Computed values

Formula; Space group; System; observed; Functional; Remark; Result
Sc5Ru4In (110); P4/mmm; 9.1 Å thick; -; r2SCAN; -; average DOS within approximately ±0.2 eV of the Fermi level 0.716 states/eV per atom
YNi3Si3; I4/mmm; neutral Ni vacancy (5-fold site), 28-site supercell; -; r2SCAN-L; -; average DOS within approximately ±0.4 eV of the Fermi level 0.421 states/eV per atom
KHfO3; C2/m; neutral O vacancy (3-fold site), 40-site supercell; -; HISS; -; "theoretical largest energy gap near the Fermi level 3.005 eV; theoretical HOMO-LUMO energy gap ΔEHL 3.005 eV"
Cd2Hg3S2Te3 (11-20); R3m; 4.4 Å thick; -; r2SCAN; -; theoretical direct gap Eg,dir 1.819 eV
Ag9Zn2Ga; P4/mmm; neutral Zn vacancy, 24-atom cell, chemical potentials of the pure elements; -; HSE06; doubtful: it includes the strain energy of another functional's geometry; E_f 0.72 eV
V4Rh; C2/m; (001) surface, 13.1 Å film; -; HISS; doubtful: it includes the strain energy of another functional's geometry; specific surface energy 3.03 J m-2
BeCd4SeS4; P1; -; -; r2SCAN; -; me* 0.18 m₀
In2Se5; C2/m; -; -; MS-PBEl; -; hole effective mass mh* harmonically averaged over directions 1.032 m₀
Zr2Cu2P3; P-1; neutral P on the Cu site (4-fold site), 28-site supercell; -; HSE06; -; average DOS within approximately ±0.4 eV of the Fermi level 0.255 states/eV per atom
FrK2Ag3Bi2; R-3m; -; -; HSE06; -; "arithmetic mean of the Voigt and Reuss shear moduli 9.58 GPa; Hill-averaged Young's modulus 24.09 GPa; single-crystal elastic constant C11 29.56 GPa; single-crystal elastic constant C12 10.46 GPa; single-crystal elastic constant C13 11.46 GPa; single-crystal elastic constant C33 23.60 GPa"
LaCoAl; P21/c; -; -; SCAN+rVV10; doubtful: it includes the strain energy of another functional's geometry; formation energy per atom -0.35 eV atom⁻¹
Ga3AlP2Sb2; Pm; neutral P on the Sb site (next to 4 Ga), 32-atom cell, chemical potentials of the pure elements; -; revTPSS; doubtful: it includes the strain energy of another functional's geometry; E_f -0.54 eV
Ti2CF2; P-3m1; 2D form, 1L nanosheet; -; mBEEF; doubtful: it includes the strain energy of another functional's geometry; formation energy per atom -2.33 eV atom⁻¹
ceria (CeO2); Fm-3m; (311) face, 9.8 Å thick; CeO2 (Fm-3m): mean surface energy = 1.16 J/m² (surface enthalpy, anhydrous surface, averaged over facets, calorimetry on nanoparticles); r2SCAN+D4; -; specific surface energy 1.77 J m-2
Fe2IrRh6; C2/m; -; -; MACE-MPA-0 (machine-learned potential); -; "arithmetic mean of the Voigt and Reuss shear moduli 114.9 GPa; Hill-averaged Young's modulus 297.6 GPa; Voigt-Reuss-Hill Poisson ratio ν_VRH 0.295; polycrystalline longitudinal sound velocity 5.667 km s⁻¹; transverse sound velocity vt of the polycrystalline aggregate 3.055 km s⁻¹; Debye temperature from elastic constants 423.2 K"
Sr2H2BrI; P4mm; neutral Sr vacancy (site 1 of 2), 24-atom cell, chemical potentials of the pure elements; -; LDA; doubtful: it includes the strain energy of another functional's geometry; E_f 7.41 eV